monoclinic AlInLi2Se3S (No. 8) was studied in r2SCAN+D3(BJ)-ATM, where its energy of mixing from Li2InAlSe4 and Li2InAlS4 in the I-42m structure equals 2.436 meV/atom.